Computed values

Crystal & System & Theory & Remark & Result \\
\hline
Zn2SnO4 (P4122) with 6.25% of the O sites occupied by H (3.1×10²¹ cm⁻³) & periodic array of neutral dopants, site beside 3 Zn and 1 Sn, at the undoped r2SCAN lattice, site symmetry 1, no spin-orbit coupling & HSE06 on r2SCAN geometries & not checked against measurements; its carriers are neither clearly free nor bound & shift of the valence band edge on doping (aligned at the host's cores) -0.033 eV; spectral weight kept by the valence band edge 80 %; share of the valence band edge on H 0.1 %; shift of the conduction band edge on doping (aligned at the host's cores) 0.283 eV; spectral weight kept by the conduction band edge 85 %; share of the conduction band edge on H 4.7 % \\
heavily Zn-doped γ-InSe (R3m), [Zn] = 5.3×10²⁰ cm⁻³ (3.12% of In sites) & bulk layered crystal, periodic array of neutral dopants, site beside 3 Se and 1 In (in its layer's lower half, along z), at the undoped r2SCAN+rVV10 lattice, site symmetry 3m, no spin-orbit coupling & r2SCAN on r2SCAN+rVV10 geometries & not checked against measurements; another form is close in energy, and other methods may prefer it & shift of the valence band edge on doping (aligned at the host's cores) 0.096 eV; spectral weight kept by the valence band edge 94 %; share of the valence band edge on Zn 2.0 %; shift of the conduction band edge on doping (aligned at the host's cores) 0.051 eV; spectral weight kept by the conduction band edge 99 %; share of the conduction band edge on Zn 0.7 % \\
F-43m BAs host with germanium incorporated at 1.56% of the arsenic lattice positions (5.7×10²⁰ cm⁻³) & periodic array of neutral dopants, at the undoped r2SCAN lattice, no spin-orbit coupling & TASK on r2SCAN geometries & not checked against measurements & shift of the valence band edge on doping (aligned at the host's cores) 0.094 eV; spectral weight kept by the valence band edge 97 %; share of the valence band edge on Ge 2.8 %; shift of the conduction band edge on doping (aligned at the host's cores) 0.038 eV; spectral weight kept by the conduction band edge 99 %; share of the conduction band edge on Ge 0.5 % \\
GaAlAs2 in the P-4m2 structure with 6.25% substitution of Al by Mg (6.8×10²⁰ cm⁻³) & ordered alloy, periodic array of neutral dopants, at the undoped r2SCAN lattice, no spin-orbit coupling & HSE06 on r2SCAN geometries & not checked against measurements & shift of the valence band edge on doping (aligned at the host's cores) 0.093 eV; spectral weight kept by the valence band edge 97 %; share of the valence band edge on Mg 0.5 %; shift of the conduction band edge on doping (aligned at the host's cores) 0.037 eV; spectral weight kept by the conduction band edge 97 %; share of the conduction band edge on Mg 0.1 % \\
F-43m CdTe host with indium incorporated at 6.25% of the cadmium lattice positions (9.0×10²⁰ cm⁻³) & periodic array of neutral dopants, at the undoped r2SCAN+rVV10 lattice, no spin-orbit coupling & HSE06 on r2SCAN geometries & not checked against measurements; its carriers are neither clearly free nor bound & shift of the valence band edge on doping (aligned at the host's cores) -0.022 eV; spectral weight kept by the valence band edge 99 %; share of the valence band edge on In 0.5 % \\
4H polytype of SiC (P6₃mc) with magnesium substituted for 6.25% of its carbon atoms (3.0×10²¹ dopants per cm³) & periodic array of neutral dopants, site beside 4 Si (quasi-cubic), at the undoped r2SCAN lattice, site symmetry 1, no spin-orbit coupling & TASK on r2SCAN geometries & not checked against measurements; the structure may be peculiar to so small a cell; another form is close in energy, and other methods may prefer it & shift of the valence band edge on doping (aligned at the host's cores) -0.233 eV; spectral weight kept by the valence band edge 76 %; share of the valence band edge on Mg 0.1 % \\
2H-WSe2 (P63/mmc) with Te on 2.08% of the Se sites (6.7×10²⁰ cm⁻³) & bulk layered crystal, periodic array of neutral dopants, at the undoped r2SCAN+rVV10 lattice, no spin-orbit coupling & r2SCAN on r2SCAN+rVV10 geometries & not checked against measurements & shift of the valence band edge on doping (aligned at the host's cores) 0.002 eV; spectral weight kept by the valence band edge 100 %; share of the valence band edge on Te 0.6 %; shift of the conduction band edge on doping (aligned at the host's cores) -0.013 eV; spectral weight kept by the conduction band edge 99 %; share of the conduction band edge on Te 1.4 % \\
AlSb:Zn (F-43m, [Zn] = 1.1×10²¹ cm⁻³, 6.25% of the Al sublattice) & periodic array of neutral dopants, at the undoped r2SCAN+rVV10 lattice, no spin-orbit coupling & LAK on r2SCAN geometries & not checked against measurements & shift of the valence band edge on doping (aligned at the host's cores) 0.158 eV; spectral weight kept by the valence band edge 95 %; share of the valence band edge on Zn 2.8 %; shift of the conduction band edge on doping (aligned at the host's cores) 0.098 eV; spectral weight kept by the conduction band edge 99 %; share of the conduction band edge on Zn 1.9 % \\
4H polytype of SiC (P6₃mc) with lead substituted for 2.78% of its carbon atoms (1.3×10²¹ dopants per cm³) & periodic array of neutral dopants, site beside 4 Si (hexagonal), at the undoped r2SCAN lattice, site symmetry 3m, no spin-orbit coupling & LAK on r2SCAN geometries & not checked against measurements; another form is close in energy, and other methods may prefer it & shift of the valence band edge on doping (aligned at the host's cores) -0.208 eV; spectral weight kept by the valence band edge 79 %; share of the valence band edge on Pb 1.1 %; shift of the conduction band edge on doping (aligned at the host's cores) -0.113 eV; spectral weight kept by the conduction band edge 88 %; share of the conduction band edge on Pb 5.5 % \\
F-43m InSb host with yttrium incorporated at 3.12% of the indium lattice positions (4.5×10²⁰ cm⁻³) & periodic array of neutral dopants, at the undoped r2SCAN+rVV10 lattice, no spin-orbit coupling & TASK on r2SCAN geometries & not checked against measurements & shift of the valence band edge on doping (aligned at the host's cores) -0.066 eV; spectral weight kept by the valence band edge 97 %; share of the valence band edge on Y 2.0 %; shift of the conduction band edge on doping (aligned at the host's cores) 0.089 eV; spectral weight kept by the conduction band edge 91 %; share of the conduction band edge on Y 0.2 % \\
Si-substituted cubic BN (F-43m) ([Si] = 5.3×10²¹ cm⁻³, 6.25% of B sites) & periodic array of neutral dopants, at the undoped r2SCAN lattice, no spin-orbit coupling & LAK on r2SCAN geometries & not checked against measurements & shift of the valence band edge on doping (aligned at the host's cores) -0.200 eV; spectral weight kept by the valence band edge 99 %; share of the valence band edge on Si 1.3 %; shift of the conduction band edge on doping (aligned at the host's cores) -0.587 eV; spectral weight kept by the conduction band edge 98 %; share of the conduction band edge on Si 14 % \\
BP:Te (F-43m, [Te] = 2.7×10²¹ cm⁻³, 6.25% of the P sublattice) & periodic array of neutral dopants, at the undoped r2SCAN lattice, no spin-orbit coupling & HSE06 on r2SCAN geometries & not checked against measurements & shift of the valence band edge on doping (aligned at the host's cores) -0.082 eV; spectral weight kept by the valence band edge 98 %; share of the valence band edge on Te 5.1 %; shift of the conduction band edge on doping (aligned at the host's cores) -0.230 eV; spectral weight kept by the conduction band edge 99 %; share of the conduction band edge on Te 8.7 % \\
F-43m InSb host with tin incorporated at 3.12% of the antimony lattice positions (4.5×10²⁰ cm⁻³) & periodic array of neutral dopants, at the undoped r2SCAN+rVV10 lattice, no spin-orbit coupling & DFT-r2SCAN & not checked against measurements & shift of the valence band edge on doping (aligned at the host's cores) 0.088 eV; spectral weight kept by the valence band edge 96 %; share of the valence band edge on Sn 4.3 %; shift of the conduction band edge on doping (aligned at the host's cores) 0.065 eV; spectral weight kept by the conduction band edge 99 %; share of the conduction band edge on Sn 1.1 % \\
F-43m GaAs host with tin incorporated at 3.12% of the arsenic lattice positions (6.9×10²⁰ cm⁻³) & periodic array of neutral dopants, at the undoped r2SCAN lattice, no spin-orbit coupling & DFT-r2SCAN & not checked against measurements & shift of the valence band edge on doping (aligned at the host's cores) 0.220 eV; spectral weight kept by the valence band edge 82 %; share of the valence band edge on Sn 12 %; shift of the conduction band edge on doping (aligned at the host's cores) 0.068 eV; spectral weight kept by the conduction band edge 90 %; share of the conduction band edge on Sn 0.4 % \\
GaSb (F-43m) with C on 6.25% of the Ga sites (1.1×10²¹ cm⁻³) & periodic array of neutral dopants, at the undoped r2SCAN+rVV10 lattice, no spin-orbit coupling & LAK on r2SCAN geometries & not checked against measurements; its carriers are neither clearly free nor bound & shift of the valence band edge on doping (aligned at the host's cores) -0.072 eV; spectral weight kept by the valence band edge 92 %; share of the valence band edge on C 1.3 %; spin splitting of the valence band edge (minority minus majority) 0.009 eV \\
cubic ZnS (F-43m) with Al on 6.25% of the Zn sites (1.6×10²¹ cm⁻³) & periodic array of neutral dopants, at the undoped r2SCAN lattice, no spin-orbit coupling & HSE06 on r2SCAN geometries & not checked against measurements & shift of the valence band edge on doping (aligned at the host's cores) -0.143 eV; spectral weight kept by the valence band edge 95 %; share of the valence band edge on Al 0.3 %; shift of the conduction band edge on doping (aligned at the host's cores) -0.260 eV; spectral weight kept by the conduction band edge 99 %; share of the conduction band edge on Al 3.0 % \\
GaN (space group P63mc) doped with 1.2×10²¹ cm⁻³ Mn (2.78% of the Ga sublattice) & periodic array of neutral dopants, at the undoped r2SCAN lattice, site symmetry 3m, no spin-orbit coupling & DFT-r2SCAN & not checked against measurements & shift of the valence band edge on doping (aligned at the host's cores) -0.081 eV; spectral weight kept by the valence band edge 80 %; share of the valence band edge on Mn 1.6 %; spin splitting of the valence band edge (minority minus majority) 0.050 eV; shift of the conduction band edge on doping (aligned at the host's cores) 0.052 eV; spectral weight kept by the conduction band edge 99 % \\
InP:Y (F-43m, [Y] = 1.2×10²¹ cm⁻³, 6.25% of the In sublattice) & periodic array of neutral dopants, at the undoped r2SCAN+rVV10 lattice, no spin-orbit coupling & HSE06 on r2SCAN geometries & not checked against measurements & shift of the valence band edge on doping (aligned at the host's cores) -0.127 eV; spectral weight kept by the valence band edge 94 %; share of the valence band edge on Y 3.7 %; shift of the conduction band edge on doping (aligned at the host's cores) 0.138 eV; spectral weight kept by the conduction band edge 92 %; share of the conduction band edge on Y 0.7 % \\